Within PET-OMat-S (machine-learned potential), Ta6CrOsRu4 (Immm, orthorhombic) is found to have a bulk modulus of 243 GPa.
WCu2Zn (P4/mmm, tetragonal) was studied in HSE06, where its bulk modulus equals 166 GPa.
Within MACE-MPA-0 (machine-learned potential), BaHfPd2Sb2 (P-3m1, trigonal) is found to have a bulk modulus of 61 GPa.
Within MACE-MPA-0 (machine-learned potential), Fe3Ni2 (R-3m) is found to have a bulk modulus of 156 GPa. Measurements on Fe0.60Ni0.40 (alloy, Fm-3m) find a bulk modulus of 129 GPa (paramagnetic-state modulus).
Y8Fe2InGa5 (I4/mmm, tetragonal) was studied in PET-OMat-S (machine-learned potential), where its bulk modulus equals 56 GPa.
Within r2SCAN, palladium monogermanide (PdGe) (Cmcm, orthorhombic) is found to have a bulk modulus of 137 GPa.
Within PET-OMat-S (machine-learned potential), LaRu2AsP (I4mm, tetragonal) is found to have a bulk modulus of 101 GPa.
Within PBEsol, Al4GaP5 (I-4, tetragonal) is found to have a bulk modulus of 86 GPa.